DFT results

Crystal & Space group & Method & Result \\
\hline
C2NS2Cl3 & P21 & r2SCAN+D4 & theoretical E_g^dir 1.85 eV \\
Na3Ag3W2O6F6 & R-3 & r2SCAN+rVV10 & volumetric mass density 6.11 g/cm³; formation energy with respect to competing phases -21 meV/atom; cohesive energy E_c 4.83 eV per atom \\